When Pb₃MgS₄ (Cmmm, orthorhombic) is calculated with mBJ (remark: doubtful), the conduction-band effective mass is 0.30 m0.
We ran mBJ on NaSrHfNbO6 (F-43m) and found that its conduction-band effective mass is 0.68 m0.